Within r²SCAN+rVV10, the reaction F* + BF2* → BF3 (ligand's removal by a reducing agent's fragment; following BF3 → BF2* + F*; the grafted B is bonded to one Pt of the surface) on adsorbate-free Pt(111) (slab model with a 1.07 nm² lateral cell) (remark: its electronic state is in doubt; the saddle may be that of another motion) is found to have a q_Bader of the reacting B atom at the TS of 2.01 e and a q_Bader of the reacting F atom at the TS of -0.59 e.